HSE06+D3(BJ) predicts that W3TaS2Se4Te2 (P3m1) (P3m1 site ordering, fraction of unlike pairs = 8%) (remark: doubtful: it includes the strain energy of another functional's geometry) has an energy difference ΔE with respect to the P3m1 arrangement having 0% dissimilar-atom pairs of -1.872 meV/atom.